First-principles data

PBEsol+DMFT gives inverse Heusler Fe<sub>2</sub>CoGe a largest local d moment surviving at long times in the paramagnet of 2.492 Bohr magnetons and a largest instantaneous d-shell magnetic moment of 2.708 Bohr magnetons.
PBEsol+DMFT gives Cd substituting for Al in HfFePdAl (I-4m2) (1 in 8) a largest local d moment surviving at long times in the paramagnet of 0.837 Bohr magnetons and a largest instantaneous d-shell magnetic moment of 1.826 Bohr magnetons.